Q: What does transition-state theory on PBEsol give for a single iron adatom at an A-type step, with its square microfacet, on Pt(111) (remark: the same calculation in r2SCAN+rVV10 missed its lab check on barriers)?
A: The terrace hopping rate per path at 25 °C is 6.9e+08 s⁻¹, the terrace hopping rate per path at 100 °C is 3.8e+09 s⁻¹, the terrace hopping rate per path at 250 °C is 2.7e+10 s⁻¹ and the terrace hopping rate per path at 400 °C is 7.8e+10 s⁻¹.

Q: What does transition-state theory on r2SCAN+rVV10 with RPBE's prefactor give for a single Bi adatom at a densely packed step edge of Ni(100) (remark: this method missed its lab check on barriers)?
A: The terrace hopping rate per path at 25 °C is 12 s⁻¹, the terrace hopping rate per path at 100 °C is 2000 s⁻¹, the terrace hopping rate per path at 250 °C is 720000 s⁻¹ and the terrace hopping rate per path at 400 °C is 1.9e+07 s⁻¹.